We ran LDA on CuPt-ordered Ga2AsSb in R3m (on the lattice of Al2AsSb) (remark: without LO-TO splitting) and found that its highest Γ-point phonon frequency is 254 cm^-1.

We ran MACE-MPA-0 (machine-learned potential) on Li2TaNbO6 in P4/m, no. 83 and found that its elastic constant C44 is 65.65 GPa, its Poisson's ratio (Voigt–Reuss–Hill average) is 0.229, its v_L (polycrystal) is 6.970 km s⁻¹, its polycrystalline transverse sound velocity is 4.130 km s⁻¹ and its elastic Debye temperature θ_D is 599.5 K.

We ran SCAN on cubic CsI ((110) plane strained biaxially by -3.6%) and found that its strain energy per atom is 11.99 meV atom⁻¹ and its ⟨σ_∥⟩ (tension positive) is -1.199 GPa.

We ran MACE-MPA-0 (machine-learned potential) on Zr3CN2 in P-3m1, no. 164 ([1-100] axis strained uniaxially by +1.5%) and found that its average volume per atom is 13 Å3/atom.

We ran GGA-PBE on AgIn in P-6m2 (+1% biaxial strain in the (11-20) plane) (remark: doubtful) and found that its strain energy per atom is -0.255 meV atom⁻¹.

We ran GGA-PBEsol on antiperovskite Ca3SnO in Pm-3m (+2.4% shear strain between [001] and [110]) and found that its mean NN distance is 2.578 Å, its minimum first-shell distance around Sn is 3.346 Å and its distance from tin to the furthest atom in its first coordination sphere is 3.403 Å.

When NbPtNi in Imm2, no. 44 is calculated with PET-OMat-S (machine-learned potential) (remark: without LO-TO splitting), the highest Γ-point phonon frequency is 202 cm^-1.

When BiScAlN3 in P3m1 is calculated with WC (remark: doubtful: it includes the strain energy of another functional's geometry), the formation energy from the elements is -0.9 eV atom⁻¹.

When HfZr2NbO8 in P-4m2, no. 115 is calculated with GGA-PBEsol, the a-axis lattice constant is 3.564 Å, the c-axis length is 10.21 Å, the theoretical density is 7.446 g/cm^3, the mean NN distance is 2.062 Å, the minimum first-shell distance around Nb is 2.041 Å and the distance from niobium to the furthest atom in its first coordination sphere is 2.041 Å.

When CoPd in P3m1, no. 156 is calculated with GGA-PBE, the formation energy from the elements is 0.1 eV atom⁻¹.

When W3ZrSe8 in Pmm2, no. 25 (ε = +1% along [001], all other strain components zero) is calculated with PBE+D3(BJ), the mean NN distance is 2.558 Å, the minimum first-shell distance around Se is 2.546 Å and the distance from selenium to the furthest atom in its first coordination sphere is 2.691 Å.

When InGa3Sb3As in Cm, no. 8 is calculated with LDA, the lowest zone-center optical phonon frequency (negative if imaginary) is 37.68 cm^-1.